Computed values

Calculations on the (100) surface of Pt₂Al (Pnma) (thickness t = 10.8 Å) with r2SCAN+SOC yield a density of electronic states g(E) within roughly 0.2 eV on either side of the Fermi level of 0.395 states/eV per atom.